DFT results

formula & symmetry & case & method & remark & ionization energy [eV] \\
\hline
CaMnCl6 & - & neutral Mn-on-Cl antisite in a sheet, 32-atom cell & HSE06 hybrid DFT & doubtful: a label or description may not fit the structure that was computed & 7.81 \\
Y$_2$CF$_2$(11-20) slab & No. 164 & film 10.9 angstroms in thickness & WC & - & 2.66 \\
Ca2LaTaO6 & C2/m & (010) surface, 5.9 Å film & HISS & - & 6.52 \\
CdHgSeTe(010) slab & No. 26 & film 7.7 angstroms in thickness & HSE06 hybrid DFT & - & 5.48 \\
ordered GeS$_{0.5}$Te$_{0.5}$ & - & free-standing 2D crystal & r2SCAN meta-GGA & doubtful & 4.28 \\
M-YTaO$_4$(110) slab & No. 15 & film 4.7 angstroms in thickness & r2SCAN meta-GGA & - & 6.52 \\
Pb$_2$Cd$_2$S$_3$Te(010) slab & No. 8 & film 10.2 angstroms in thickness & HSEsol+SOC & - & 5.30 \\
ordered InTe$_{0.5}$Se$_{0.5}$ & No. 164 & free-standing 2D crystal, layer count 1 & DFT-LDA & doubtful & 5.44 \\
SrCaNF(11-20) slab & No. 160 & film 10.8 angstroms in thickness & DFT (PBEsol) & - & 2.69 \\
PbMnBr4 & P2/m & sheet, 3 layers & LDA+U & - & 6.81 \\
Mg$_2$GeSi$_2$O$_8$(001) slab & No. 12 & film 15.2 angstroms in thickness & MS1 & - & 6.74 \\
Ga$_4$BP$_5$(11-20) slab & No. 160 & film 7.4 angstroms in thickness & DFT-LDA & - & 5.48 \\
Sr$_2$P(11-20) slab & No. 166 & film 8.9 angstroms in thickness & r2SCAN meta-GGA & - & 2.45 \\
LuCuO$_2$(11-20) slab & No. 166 & film 6.8 angstroms in thickness & r2SCAN meta-GGA & - & 4.22 \\
Cd2ZnSe3 & P3m1 & (11-20) surface, 4.2 Å film & r2SCAN+rVV10 & - & 6.02 \\
Al$_5$P$_2$AsSb$_2$(100) slab & No. 44 & film 6.1 angstroms in thickness & HSE06 hybrid DFT & - & 5.58 \\